Calculated properties

B3LYP-D4/C-PCM run on intermediate in the aqueous cleavage of the Al-O bond of Al(OH)2(H2O)-OSi(OH)3 (a cluster model of a silicate of Al) by HBr, 3 further explicit waters, etchant at 1 mol/L, its parts already together, a path on which the metal first binds the new group; at this point: with the bond whole and a new group other than water on the metal finished: aluminum–oxygen separation along the bond to the leaving group = 1.968 Å, new Al–Br bond length = 2.588 Å, entering group–reaction centre–leaving group bond angle = 173 degrees
PBEsol ΔSCF on r2SCAN+rVV10 geometries run on hydroxylated monoclinic HfO2(-111), with 2.3 terminal OH and 2.3 bridging OH per nm², Cl atom (in ClOS; bonded to S, and to Hf of the surface) of reacted SOCl2 (split into ClOS (on Hf and O) and Cl (on Hf)), coverage 0.76 per nm² (remark: not checked against measurements; other products may be lower) finished: Cl 2p3/2 binding energy shift relative to Cl bonded to S in gas-phase SOCl2 = -2.20 eV
ωB97M-V//ωB97X-D3(BJ) run on gas-phase dissociation LaHEt2⁺ (rearranged) → LaHEt + C2H5⁺ (remark: not checked against measurements) finished: ΔE_diss(0 K) = 3.83 eV
scalar-relativistic MP2 run on an isolated pair of neutral Te and Hg atoms, lowest electronic state found, relative to the separate atoms (remark: not checked against measurements) finished: two-body interaction energy at 1.5 Å separation = 38.45 eV, two-body interaction energy at 1.6 Å separation = 24.60 eV, two-body interaction energy at 1.8 Å separation = 9.603 eV, two-body interaction energy at 2 Å separation = 3.228 eV, two-body interaction energy at 2.2 Å separation = 0.697 eV, two-body interaction energy at 2.4 Å separation = -0.109 eV
ωB97M-V//ωB97X-D3(BJ) run on gas-phase dissociative electron attachment e⁻ + GeMe(OH) → Ge(OH) + CH3⁻ (remark: not checked against measurements) finished: 0 K thermochemical limit for the reaction = 2.73 eV
r2SCAN + Boltzmann transport with electron-phonon scattering run on AlLi2Rh [F-43m, No. 216] (remark: this method missed its lab check on Hall coefficients for a constant mean free path) finished: low-field Hall coefficient R0 at T = 295 K = 0.411 ×10⁻¹⁰ m³/C, phonon-limited Hall mobility μH at 295 K = 5.6 cm²/(V s)
LDA run on t-phase (P42/nmc) ZrO2 with Nb dopants on 12.5% and compensating vacancies on 3.12% of the cation sublattice, zero external stress, random alloy modelled by one Zr27Nb4O64 SQS (remark: the same calculation in r2SCAN+rVV10 missed its lab check) finished: ΔE relative to the polar Pca2_1 phase = 8.2 meV per formula unit
r2SCAN+rVV10 run on a free-standing (0001) film of 7 cation layers cut from α (corundum, R-3c) Al2O3, indexed on a 4.8 × 4.8 × 13.0 Å cell, 2×2 cell, bare, doped with 1 Y for Al per 78 Å² cell, dopants in the second cation layer (remark: not checked against measurements) finished: solution energy (taking up bixbyite Y2O3 and giving off corundum) = 2.510 eV per Y, doping-induced shift of the dopant-side vacuum level relative to the far-side vacuum level = -0.18 eV
LAK on r2SCAN geometries run on amorphous ternary oxide containing indium and zinc in a mole ratio of 1 to 1, O atom (bonded to 1 In and 3 Zn; 2.84 Å from the defect) at an O vacancy holding one H (charge -1; as H on metal; the missing O was bonded to 1 In and 3 Zn; nearest metals Zn at 1.8 Å, Zn at 2.1 Å, In at 2.2 Å, Zn at 2.4 Å and Zn at 3.3 Å) (remark: such values missed their lab check; a learned potential made the glass; it may ionize in a larger cell; metals trap two of the electrons, and in HSE06 such forms are almost never as stable as charge +1; the sign means little, as η is near 1) finished: NQCC C_Q for ¹⁷O = -1.56 MHz
r²SCAN run on ZrO2 (polar orthorhombic, No. 29) doped with Sc and Nb on 12.5% and 12.5% of the cation sites respectively, stress-free, one Zr24Sc4Nb4O64 SQS, homogeneous ferroelectric reversal along the tetragonal-mediated path (remark: the same calculation in r2SCAN+rVV10 missed its lab check; real films switch at far lower fields) finished: homogeneous-switching coercive field from the path's steepest slope, forward = 8.0 MV/cm, backward intrinsic coercive field (maximum-slope estimate from the switching path) = 9.5 MV/cm
transition-state theory on r2SCAN+rVV10 run on α-cristobalite SiO2(101) with 4.9 Q3 silanols per nm², etch step (*O)3Si(OH) + FNO(g) → (*O)3SiF + OH(NO)(g) (FNO replacing OH), surface unit cell of 1.63 nm² (remark: this method missed its lab check on barriers; a lower path may exist) finished: common logarithm of the reaction frequency per free site in s⁻¹ at 25 °C, gas supplied at 1 Torr = -2.7, common logarithm of the reaction frequency per free site in s⁻¹ at 250 °C, gas supplied at 1 Torr = -1.2, common logarithm of the reaction frequency per free site in s⁻¹ at 600 °C, gas supplied at 1 Torr = -0.2, common logarithm of the elementary-step rate constant in s⁻¹ at 25 °C, referenced to the adsorbed state = 0.9, common logarithm of the elementary-step rate constant in s⁻¹ at 250 °C, referenced to the adsorbed state = 5.6, common logarithm of the elementary-step rate constant in s⁻¹ at 600 °C, referenced to the adsorbed state = 8.0
rev-vdW-DF2 run on freestanding monolayer h-BN with S substituted at the N site (remark: the conduction band edge is a weakly bound state; such values missed their lab check) finished: (+/0) charge transition level below the CBM = 2.00 eV, (0/-) charge transition level below the CBM = 0.46 eV
r²SCAN run on self-trapped holes (a peroxide at charge +2) in amorphous Ga-Zn oxide (Ga:Zn = 2:1), on atoms within a few Å of an O site at the top of the valence band, originally bonded to Ga at 1.82 Å, Zn at 1.90 Å, Zn at 1.93 Å, Fermi level at the conduction band minimum, against the perfect film (remark: a learned potential made the glass; not checked against measurements, and a related check on crystals missed; a single hole may be bound too weakly; one site in one model; the holes would rather be in the valence band) finished: E_f (q = +1) = 2.27 eV
r²SCAN run on amorphous In2O3, O atom (bonded to 3 In; 2.69 Å from the defect) at an O vacancy (charge 0; the missing O was bonded to 4 In; nearest metals In at 1.8 Å, In at 2.0 Å, In at 2.6 Å, In at 3.0 Å and In at 3.7 Å) (remark: such values missed their lab check; a learned potential made the glass; it may ionize in a larger cell) finished: NQCC C_Q for ¹⁷O = 6.18 MHz, quadrupolar asymmetry parameter ηQ = 0.60
PBE0-D3(BJ) run on gas-phase reaction CH3NHCH2CH2N(CH3)CH3 → CH3N(CH3)CHCH2 + CH3NH2 finished: imaginary-mode wavenumber at the first-order saddle point, sign dropped = 1005 cm⁻¹, length of the breaking C-H bond in the transition state = 1.747 Å, length of the breaking C-N bond in the transition state = 1.531 Å, length of the forming N-H bond in the transition state = 1.141 Å
HSE06 run on C dangling bond (backed by three Si, a C adatom over a second-layer C) with added H near the interface of SiO2 on the polar faces of 4H-SiC (model 2), a-SiO2, 0.4 Å from interface 1 with the Si-terminated (0001) face of 4H-SiC (remark: one site in one model; the defect moves or rebonds away from this site) finished: net spin moment of the cell at charge +2 = 0.00 μ_B
RPBE on rescaled r2SCAN geometries run on iridium (Ir) [Fm-3m, No. 225], isolated [111] wire in vacuum, 0.92 nm in diameter,, 31-atom repeat unit, axial transport at 300 K (remark: not checked against measurements; a lower magnetic state may have been missed; functionals differ widely on its moments) finished: G_ball = 6.80 G₀, conductance per unit cross-section in the ballistic limit = 0.779 ×10¹⁵ S/m², Sharvin conductance per unit area relative to the bulk value = 0.415, σ/σ_bulk (same constant τ) = 0.117, majority-spin ballistic conductance fraction G_maj/(G_maj + G_min) = 52 %
HSE06 on r2SCAN geometries run on amorphous oxide with a metal composition of In:Ga:Zn = 2:2:1, In atom (bonded to 6 O at 2.07 to 2.44 Å), pristine structure from quench run 4 (remark: such values missed their lab check, which had only other elements; a learned potential made the glass) finished: quadrupole coupling constant C_Q of ¹¹⁵In = 394 MHz
ωB97M-V//r2SCAN+rVV10 run on SH adsorbed on hydroxylated α-Al2O3(0001), with 15.3 bridging OH per nm², coverage 0.73 per nm², intact (remark: not checked against measurements) finished: ΔE_ads (negative means binding) = -0.39 eV
ωB97M-V//r2SCAN+rVV10 run on amorphous Ta2O5 film surface with an areal OH density of 4.7/nm², reaction O-H* + Hf(NEtMe)4 → O-Hf(NEtMe)3* + HNEtMe (Hf(NEtMe)4 = tetrakis(ethylmethylamido)hafnium), 1.27 nm² surface unit cell (remark: not checked against measurements; one patch of a glass that a learned potential made; the slab has a lower form) finished: reaction energy to the adsorbed products, relative to the separated reactants = -3.02 eV, reaction energy between isolated reactants and isolated products = -1.91 eV, energy of desorption of the volatile product = 1.11 eV
LAK on r2SCAN geometries run on amorphous oxide with a metal composition of In:Ga:Zn = 3:2:1, Ga atom (bonded to 4 O; 3.93 Å from the defect) (the lower in coupling of 2 such) at an O vacancy holding one H (charge +1; as H on metal; the missing O was bonded to 3 In and 1 Ga; nearest metals Ga at 2.1 Å, In at 2.2 Å, In at 2.3 Å, In at 2.6 Å and Zn at 3.6 Å) (remark: such values missed their lab check; a learned potential made the glass) finished: ⁷¹Ga quadrupolar coupling constant C_Q = 24.2 MHz
r²SCAN run on 4H-silicon carbide, interstitial beryllium, in the lowest-energy configuration along its migration path (remark: not checked against measurements) finished: relaxation volume of the defect with charge +2, electron chemical potential at the VBM = 3.2 Å^3, Ω_rel for q = +2 with EF at the conduction-band minimum = 3.9 Å^3
LAK on r2SCAN geometries run on amorphous oxide with a metal composition of In:Ga:Zn = 2:1:1, In atom (bonded to 6 O at 2.15 to 2.23 Å), pristine structure from quench run 1 (remark: such values missed their lab check, which had only other elements; a learned potential made the glass; the sign means little, as η is near 1) finished: quadrupole coupling constant C_Q of ¹¹⁵In = -60 MHz
rev-vdW-DF2//r2SCAN+rVV10 run on bare rutile SnO2(110), etch step CH3F(g) → CH3 (on 1 O) + F (on 1 Sn) (CH3F breaking its C-F bond), 1.29 nm² cell (remark: not checked against measurements; sensitive to the slab's thickness) finished: energy barrier from the adsorbed reactants to the transition state = 1.42 eV, barrier height relative to the separated reactants = 0.69 eV, activation energy of the reverse reaction = 2.63 eV
HSE06-D3(BJ)//r2SCAN+rVV10 run on (100)-oriented HfF4 surface, reaction Hf* + 4 F* + 2 NH3(g) → Hf vacancy + HfF4(NH3)2(g) at a top Hf atom (originally bonded to 6 F), surface unit cell of 1.52 nm² (remark: not checked against measurements) finished: overall reaction energy, normalised to the number of atoms removed = 1.33 eV
ωB97M-V//ωB97X-D3(BJ) run on gaseous RuMeF3, name: trifluoro(methyl)ruthenium (remark: not checked against measurements; a ground state's spin is unsure) finished: vertical ionization potential = 10.31 eV, electron affinity (vertical) = 2.24 eV, adiabatic electron affinity EA_ad = 3.17 eV
detailed balance with unit sticking on r2SCAN+rVV10//rev-vdW-DF2 run on Cl atom adsorbed on the Hf/N-terminated (100) surface of HfN (remark: the same calculation in rev-vdW-DF2 missed its lab check on binding energies; the program warned about an electronic state) finished: log10 k_des(200 °C) in s⁻¹ = -39.6, log10 k_des(300 °C) in s⁻¹ = -30.3, log10 k_des(400 °C) in s⁻¹ = -23.7
rev-vdW-DF2 run on the reaction 2 NiCp2(g) + Si3H8(g) → Ni2Si(s) + 2 cyclo[CH(SiH3)CHCHCHCH](g) + 2 CpH(g) (remark: this method missed its lab check, putting depositions too far uphill) finished: reaction energy from total electronic energies = -3.82 eV, free energy of reaction, ΔGr, at 200 °C and a partial pressure of 1 bar for each gas = -4.26 eV, free energy of reaction, ΔGr, at 300 °C and a partial pressure of 1 bar for each gas = -4.38 eV, free energy of reaction, ΔGr, at 400 °C and a partial pressure of 1 bar for each gas = -4.48 eV
HSE06 on r2SCAN geometries run on amorphous oxide with a metal composition of In:Ga:Zn = 4:1:1, Zn atom (bonded to 4 O; 3.73 Å from the defect) at an O vacancy (charge 0; the missing O was bonded to 1 In, 1 Ga and 2 Zn; nearest metals Ga at 1.6 Å, In at 1.7 Å, Zn at 2.4 Å, Zn at 2.5 Å and Zn at 3.5 Å) (remark: such values missed their lab check; a learned potential made the glass; the sign means little, as η is near 1) finished: zinc-67 quadrupolar coupling C_Q = -21.9 MHz
CCSD(T)//ωB97X-D3(BJ) run on gas-phase silylation reaction MoO2Cl2 + SiHCl3 → MoO2(SiCl3)Cl + HCl (remark: not checked against measurements; a species has a lower, rearranged form) finished: 298 K reaction enthalpy = 114.9 kJ/mol
scalar-relativistic MP2 run on single gas-phase pair of neutral Ge and Ta atoms, collision treated classically, repulsive wall only, lowest state found, as a function of relative translational energy (remark: not checked against measurements) finished: momentum-transfer cross section at 100 eV = 4.53 Å²
DD-PBE0 run on single N-for-O substitution in an amorphous oxide with cation composition In:Ga:Zn = 10:1:1, O site with d(O–Zn) = 2.03 Å and d(O–In) = 2.13, 2.16, 2.37 Å in the defect-free cell (remark: a learned potential made the glass; not checked against measurements, and a related check on crystals missed; a single hole may be bound too weakly; one site in one model; includes a lasting rearrangement of the glass) finished: effective correlation energy U_eff = -0.42 eV